DFT results

Formula  Symmetry  Theory  Result
La8C3N  P6_3mc  r2SCAN  net magnetization 0.00 μ_B/atom
Sc3SnCN  P-3m1  r2SCAN  occupation n_3d per Sc atom 1.7; centroid of the occupied Sc 3d PDOS (E_F = 0) -2.24 eV; occupation n_5s per Sn atom 1.5; centroid of the occupied Sn 5s PDOS (E_F = 0) -7.05 eV; occupation n_5p per Sn atom 2.9; centroid of the occupied Sn 5p PDOS (E_F = 0) -2.53 eV